{"compound": "bare Ru(0001)", "system": "reaction Ru(tmm)(CO)3 → C7H5O3Ru* + H* (by C-H scission; Ru(tmm)(CO)3 = tricarbonyl(trimethylenemethane)ruthenium) at a full inhibitor layer of 1-octanethiol (bound by OctSH → C8H17S* + ½ H2; 5.7 per nm²), less one molecule per cell,, 1.57 nm² cell, gas at 10 Pa", "method": "transition-state theory on optB88-vdW//r2SCAN+rVV10", "remark": "not checked against measurements; a higher saddle may lie on the way; from a constrained structure, not a true saddle; the inhibitors move aside, over an unknown barrier; the reference layer relaxed to a lower form; the top may be a constrained point on the way into the layer; with estimated vibrations", "log10[k(250 °C)/s⁻¹] for the adsorbed precursor state reacting": -1.8}
{"compound": "bare tungsten(110)", "system": "reaction [C11H26NSi]* + Hf(NMe2)4 → NMe2* + [C11H26NSi]Hf(NMe2)3* (Hf(NMe2)4 = tetrakis(dimethylamido)hafnium) at a full inhibitor layer of (dimethylamino)dimethyl(octyl)silane (bound by SiMe2(nOct)(NMe2) → SiC11H26N* + CH3*; 1.3 per nm²), 1.48 nm² cell, gas at 10 Pa", "method": "transition-state theory on rev-vdW-DF2//r2SCAN+rVV10", "remark": "not checked against measurements; from a constrained structure, not a true saddle; its electronic state is in doubt; the final products' energy is unknown; with estimated vibrations", "log10 of the net rate per site in s⁻¹ at 150 °C, ignoring competing reactions": -31.6, "log10 of the net rate per site in s⁻¹ at 250 °C, ignoring competing reactions": -26.9, "log10 of the net rate per site in s⁻¹ at 350 °C, ignoring competing reactions": -23.6}